DFT results

clean tungsten (110) surface, reaction Ta(NMe2)5 → Ta(NMe2)4* + NMe2* (Ta(NMe2)5 = pentakis(dimethylamido)tantalum) at a full inhibitor layer of butanethiol (bound by BuSH → C4H9S* + ½ H2; 6.1 per nm²), 1.48 nm² cell / optB88-vdW//r²SCAN+rVV10 (remark: not checked against measurements; a surface atom is drawn up, over an unknown barrier; from a constrained structure, not a true saddle; its electronic state is in doubt) / transition-state energy (relative to the separated reactants) 9.89 eV / activation barrier (from the adsorbed state) 10.64 eV / shift of the transition-state energy by the inhibitor (inhibited less uninhibited surface, each at its best site) 11.84 eV
clean ruthenium (0001) surface, tris(tert-butoxy)(hydroxy)silane adsorbed on a full inhibitor layer of aniline (bound by aniline → C6H6N* + ½ H2; 1.9 per nm²), less one molecule per cell,, 1.57 nm² cell / transition-state theory on rev-vdW-DF2//r²SCAN+rVV10 (remark: not checked against measurements; with estimated vibrations) / Arrhenius activation energy of molecular desorption (250 °C) 1.67 eV / log10 of the rate constant of molecular desorption in s⁻¹ (150 °C) -0.7 / log10 of the rate constant of molecular desorption in s⁻¹ (250 °C) 3.2 / log10 of the rate constant of molecular desorption in s⁻¹ (350 °C) 5.7
hydroxylated (-111) surface of monoclinic HfO<sub>2</sub> with terminal and bridging OH coverages of 2.3 and 2.3 nm⁻², respectively, reaction MoCl5 → MoCl4* + Cl*, 1.31 nm² cell / r²SCAN+rVV10 (remark: this method missed its lab check on barriers; a higher saddle may lie on the way; an unconfirmed saddle; other bonds change too; the saddle covers only part of the step; the saddle may be that of another motion) / transition-state energy (relative to the separated reactants) -2.99 eV
bare TiN(100), reaction Ru(EtCp)(NC4H4) → C11H12NRu* + H* (by C-H scission, on the surface's metal atoms; Ru(EtCp)(NC4H4) = (ethylcyclopentadienyl)(pyrrolyl)ruthenium) at a full inhibitor layer of aniline (bound by aniline → C6H6N* + ½ H2; 4.5 per nm²), 1.78 nm² cell, gas at 10 Pa / transition-state theory on rev-vdW-DF2//r²SCAN+rVV10 (remark: not checked against measurements; from a constrained structure, not a true saddle; its electronic state is in doubt; the inhibitors move aside, over an unknown barrier; with estimated vibrations) / Arrhenius activation energy of the reaction from the adsorbed state (250 °C) 4.72 eV / log10 of the rate constant of the reaction from the adsorbed state in s⁻¹ (250 °C) -32.3
clean copper (111) surface, reaction HfI4 → HfI3* + I* at a full inhibitor layer of butylphosphonic acid (bound by BuPO3H2 → PC4H10O3* + ½ H2; 5.4 per nm²), 1.48 nm² cell, gas at 10 Pa / transition-state theory on r²SCAN+rVV10 (remark: not checked against measurements; a higher saddle may lie on the way; a surface atom is drawn up, over an unknown barrier; an inhibitor lifts off the surface, over an unknown barrier; an unconfirmed saddle; includes a rearrangement of the surface; the inhibitors move aside, over an unknown barrier; with estimated vibrations) / Arrhenius activation energy of the reaction from the adsorbed state (250 °C) 0.63 eV / log10 of the prefactor of the reaction from the adsorbed state in s⁻¹ (250 °C) 12.7 / log10 of the rate constant of the reaction from the adsorbed state in s⁻¹ (250 °C) 6.6 / log10 of the forward rate per site in s⁻¹, ignoring the reverse reaction (250 °C) -4.7
SiOCH model surface of methylated a-SiO<sub>2</sub> (2.8 Si-CH<sub>3</sub>/nm², 1.4 OH/nm²), bis(1-dimethylamino-2-propoxo)copper adsorbed, 1.45 nm² cell / transition-state theory on optB88-vdW//r²SCAN+rVV10 (remark: not checked against measurements; one patch of a glass that a learned potential made; the slab may have a lower form) / Arrhenius activation energy of molecular desorption (250 °C) 1.58 eV / log10 of the rate constant of molecular desorption in s⁻¹ (150 °C) 0.3 / log10 of the rate constant of molecular desorption in s⁻¹ (250 °C) 3.9 / log10 of the rate constant of molecular desorption in s⁻¹ (350 °C) 6.4 / log10 of the rate constant of molecular desorption in s⁻¹ (450 °C) 8.1
clean molybdenum (110) surface, reaction MoO2Cl2 → MoO2Cl* + Cl* at a full inhibitor layer of benzenethiol (bound by PhSH → C6H5S* + ½ H2; 2.0 per nm²), less one molecule per cell,, 1.54 nm² cell, gas at 10 Pa / transition-state theory on r²SCAN+rVV10 (remark: not checked against measurements; an upper limit; with estimated vibrations) / log10 of the net rate per site in s⁻¹, ignoring competing reactions (250 °C) 4.2 / log10 of the net rate per site in s⁻¹, ignoring competing reactions (400 °C) 4.2 / log10 of the net rate per site in s⁻¹, ignoring competing reactions (550 °C) 4.1